Simulation summary

We ran DFT (r2SCAN) on La<sub>4</sub>Ti<sub>5</sub>Te<sub>3</sub>O<sub>24</sub> [P1, triclinic] and found that its La 5d orbital occupancy per atom is 1.0, its lanthanum 5d band centre (filled states only, valence band top at zero) is -3.76 eV, its La 4f orbital occupancy per atom is 0.2, its lanthanum 4f band centre (filled states only, valence band top at zero) is -2.77 eV, its Ti 3d orbital occupancy per atom is 2.0 and its titanium 3d band centre (filled states only, valence band top at zero) is -3.84 eV.
We ran r2SCAN+rVV10 on K<sub>2</sub>CuTe<sub>2</sub> [C2/m, monoclinic] and found that its Te 5p orbital occupancy per atom is 4.9 and its occupied Te 5p band center relative to the Fermi level is -1.94 eV.
We ran r2SCAN+U on KCr(SO<sub>4</sub>)<sub>2</sub> [P-3, trigonal] and found that its K 3p orbital occupancy per atom is 6.0, its potassium 3p band centre (filled states only, valence band top at zero) is -11.26 eV, its Cr 3d orbital occupancy per atom is 4.0, its chromium 3d band centre (filled states only, valence band top at zero) is -2.30 eV, its S 3p orbital occupancy per atom is 1.2 and its sulfur 3p band centre (filled states only, valence band top at zero) is -6.70 eV.
When Cm<sub>4</sub>VO<sub>4</sub>Se<sub>4</sub> [C2/m, monoclinic] is calculated with DFT (r2SCAN), the Cm 6d electron count per atom (filled states) is 1.4, the center of gravity of occupied Cm 6d states relative to the valence band edge E<sub>v</sub> is -3.40 eV, the Cm 5f electron count per atom (filled states) is 7.1, the center of gravity of occupied Cm 5f states relative to the valence band edge E<sub>v</sub> is -2.10 eV, the V 3d orbital occupancy per atom is 3.3 and the vanadium 3d band centre (filled states only, valence band top at zero) is -2.72 eV.
When Ti<sub>2</sub>Pt<sub>2</sub>Cu<sub>2</sub>ZnAl [P-4m2, tetragonal] is calculated with DFT (r2SCAN), the Zn 3d orbital occupancy per atom is 10, the occupied Zn 3d band center relative to the Fermi level is -7.41 eV, the Al 3p orbital occupancy per atom is 2.7 and the occupied Al 3p band center relative to the Fermi level is -3.74 eV.
When LaMg<sub>6</sub>Ga<sub>2</sub> [P4/mmm, tetragonal] is calculated with DFT (r2SCAN), the Ga 4p orbital occupancy per atom is 3.0 and the occupied Ga 4p band center relative to the Fermi level is -2.09 eV.
When NdCdTl [P6<sub>3</sub>/mmc, hexagonal] is calculated with DFT (r2SCAN), the Tl 6p orbital occupancy per atom is 2.8 and the occupied Tl 6p band center relative to the Fermi level is -1.89 eV.
We ran DFT (r2SCAN) on Ba<sub>4</sub>Cu<sub>2</sub>Si<sub>21</sub> [Ama2, orthorhombic] and found that its Ba 5p orbital occupancy per atom is 6.0, its occupied Ba 5p band center relative to the Fermi level is -14.49 eV, its Cu 3d orbital occupancy per atom is 9.7, its occupied Cu 3d band center relative to the Fermi level is -3.66 eV, its Si 3p orbital occupancy per atom is 3.0 and its occupied Si 3p band center relative to the Fermi level is -4.25 eV.